Calculated properties

Within revPBE, Nb3Br8 (R-3m) (remark: it relaxed far from the starting structure; in its own antiferromagnetic order) is found to have a magnetic moment of 0.00 μB per atom.

Li3NiCoMnO6 (C2) was studied in DFT-r2SCAN (remark: without LO-TO splitting), where its highest zone-center phonon equals 609 cm⁻¹.